First-principles data

With DFT-HSE06, we obtain for an N dangling bond (backed by three Ga) with S in place of the N near the interface of SiO2 on the polar faces of GaN (1.1 Å into the GaN from interface 2, the N face, (000-1), of GaN against SiO2) (remark: one site in one model; one charge is only metastable; the carrier is trapped on other atoms nearby; this method missed its lab check) an energy of the +2/+1 transition level relative to the valence-band edge of GaN of -0.37 eV.

Calculations on the Sn(CH₃O)(CH₃)₃···CH₃OH precursor complex on the gas-phase protolysis pathway to Sn(CH₃O)₂(CH₃)₂ + CH₄ (singlet) with PW6B95-D3(BJ)//ωB97X-D3(BJ) (remark: not checked against measurements) yield a ΔH_298 with respect to the isolated reactants of -31.2 kJ/mol.

Calculations on a surface O atom (bonded to 2 Al, and to W of the adsorbate; 0.1 Å above the adsorbate-free surface's top heavy atom) beside the adsorbed product of the step O-H* + O-WCl4* → (O)2WCl3* + HCl (earlier: WCl5 binds at O-H and loses Cl as HCl) on hydroxylated α-Al2O3(0001), with 15.3 bridging OH per nm² (coverage 0.73 per nm²) with r2SCAN on r2SCAN+rVV10 geometries (remark: the product may have lower forms) yield a Bader effective charge of oxygen in the ground state of -1.23 e.

Calculations on amorphous Nb₂O₅ with one added Mg atom (charge +2, mean over cells) with DFT-r2SCAN (remark: a learned potential made the glass) yield a Bader charge of Mg at the transition state of migration of 1.77 e, a total spin magnetic moment at the top of the migration barrier of 0.0 Bohr magnetons, a dNN(Mg) at the migration transition state of 1.94 Å and an E_strain of the glass (transition state of migration) of 1.92 eV.

With DFT-r2SCAN, we obtain for Al3Sc (space group Pm-3m) (L12 structure, in biaxial tension in (100), equal strains in the plane, free along its normal) an εzz at εxx = εyy = 0.8% of -0.3 %, an εzz at εxx = εyy = 2% of -0.8 %, an εzz at εxx = εyy = 4% of -1.7 %, an εzz at εxx = εyy = 6% of -2.7 % and an εzz at εxx = εyy = 8% of -3.9 %.

Calculations on Ca_Ga-Fe_Ga in GaN (gallium nitride) (charge +1, spin 5/2, about Cs symmetry, nucleus: Ga with 4 N at 1.92 to 1.97 Å, 5.29 Å from the atom with the most spin) with DD-PBE0 on HSE06 geometries (remark: the ground state is unsure; the isotropic part lacks core polarization) yield a ⁶⁹Ga isotropic hyperfine coupling of -18.1 MHz and an axial hyperfine coupling constant b of ⁶⁹Ga (with A∥ = a + 2b) of 0.46 MHz.

Calculations on 2H-MoTe₂ (space group P63/mmc) with Ta replacing 4.17% of the Mo atoms (5.4×10²⁰ cm⁻³) (bulk layered crystal, periodic array of neutral dopants, at the undoped r2SCAN+rVV10 lattice, no spin-orbit coupling) with TASK on r2SCAN+rVV10 geometries (remark: the same calculation in HSE06 missed its lab check) yield a calculated dopant-induced band-gap change ΔEg between host-derived band edges of -0.024 eV.

Calculations on the point defect As_Ga in β-gallium(III) oxide (space group No. 12) (on the Ga site with 6 O neighbours at a mean 2.00 Å, net spin 1 μB at charge +1 and 0 μB at charge 0, in a metastable form at charge +1) with HISS + one-dimensional multiphonon theory with HSE06 coupling (remark: one charge is never the lowest (negative U); near or past the s-wave limit, so it only shows fast capture; such values missed their lab check badly, and real capture can be far faster) yield a direct nonradiative multiphonon electron capture cross section at T = 300 K, initial charge state +1 of 1.2e-13 cm².

Calculations on monoclinic Hf₀.₅Zr₀.₅O₂ (P21/c) with uncompensated O vacancies on 1.56% of O sites (clamped to the polar phase's (001) plane at 0% biaxial strain, in its own lowest orientation, one quasi-random Hf16Zr16O63 cell) with HSE06 on r2SCAN+rVV10 geometries (remark: not checked against measurements) yield a total energy difference with respect to the Pca2_1 ferroelectric film of -50.3 meV per formula unit.

With harmonic transition-state theory on rev-vdW-DF2, we obtain for the reaction Cu(Me-amd)* → Cu(CH3NC(CH3)NCH2)* + H* on Al-terminated θ-CuAl2(001) precovered with 2.2 Me-amd per nm² (1.83 nm² cell, Me-amd: N,N'-dimethylacetamidinate) (remark: this method missed its lab check on clean surfaces' barriers; the layer has a lower arrangement that the search missed; the surface itself rearranges; the layer rearranges into a higher form than its reference, and a lower one may exist; any barrier to entering the layer is left out; may be too fast, as any rise to the separated fragments isn't counted) a log10 of the reactive sticking coefficient at 300 °C, neglecting site blocking by the layer of 0.0.

Calculations on Ag on Hf's site in HfZrO4 (space group Pc) (polar orthorhombic phase, Hf and Zr in alternate (001) planes, charge -2, spin 1/2, about C1 symmetry, nucleus: O with 1 Hf at 2.12 Å, 2 Zr at 2.14 to 2.21 Å and 1 Ag at 2.28 Å, 2.28 Å from the atom with the most spin) with r2SCAN on HSE06 geometries (remark: in a test radical the isotropic part was over 25% off the all-electron value) yield a ¹⁷O hyperfine coupling (Axx + Ayy + Azz)/3 of -41.7 MHz and an anisotropic ¹⁷O hyperfine coupling constant b (A∥ = a + 2b) of -16.8 MHz.

With r2SCAN on HSE06 geometries, we obtain for C_P-V_P in InP (indium phosphide) (charge +1, spin 1/2, about Cs symmetry, nucleus: In with 4 P at 2.55 to 2.60 Å, 8.4 Å from the atom with the most spin, mean of 2 alike) (remark: this charge is never the stable one; rough, as it's sensitive to the k-mesh; the isotropic part lacks core polarization; in a test radical the isotropic part was over 25% off the all-electron value) an isotropic hyperfine coupling constant a_iso for ¹¹⁵In of 32.3 MHz and a ¹¹⁵In dipolar hyperfine coupling T (A∥ = A_iso + 2T) of 1.79 MHz.

Calculations on the reaction Ru(Me-amd)2* → Ru(Me-amd)* + Me-amd* on Al/Ru-terminated RuAl(110) (Me-amd: N,N'-dimethylacetamidinate) with rev-vdW-DF2 (remark: this method missed its lab check; the barrier may be far too high, as the path may not begin at the reactant's lowest pose) yield a barrier height from the adsorbed reactant to the transition state of 1.87 eV.

With DFT-HSE06, we obtain for the point defect Crᵢ in MgO (magnesium oxide) (in the lowest form on its migration path) (remark: the supercell may bias an open shell's anisotropy; not checked against measurements) a lowest principal value of the force dipole tensor at defect charge q = +1, Fermi level at the top of the valence band (positive when it dilates the crystal) of 19.3 eV, an intermediate principal component of the defect elastic dipole in charge state +1, Fermi energy at the valence-band maximum, positive for a defect that expands the host of 33.5 eV and a largest principal value of the elastic dipole tensor in charge state +1 with the Fermi level at the VBM (positive for lattice expansion) of 34.7 eV.

With transition-state theory on RPBE, we obtain for a single Fe adatom at a close-packed step of fcc Co(100) (remark: the same calculation in r2SCAN+rVV10 missed its lab check on barriers) a k_hop,down per path (T = 25 °C) of 4.2e-05 s⁻¹, a k_hop,down per path (T = 100 °C) of 0.11 s⁻¹, a k_hop,down per path (T = 250 °C) of 800 s⁻¹ and a k_hop,down per path (T = 400 °C) of 110000 s⁻¹.

With DFT-r2SCAN, we obtain for an O atom (bonded to 3 In and 1 Zn; 3.69 Å from the defect) at interstitial H (charge +1; as a hydroxyl; nearest metals In at 2.6 Å, In at 2.6 Å, In at 2.8 Å, Zn at 2.9 Å and Zn at 3.1 Å) in amorphous In-Zn mixed oxide with a molar In-to-Zn ratio of 1:1 (remark: such values missed their lab check; a learned potential made the glass) an electric quadrupole coupling constant C_Q of the O-17 nucleus of -3.05 MHz and a ηQ of 0.65.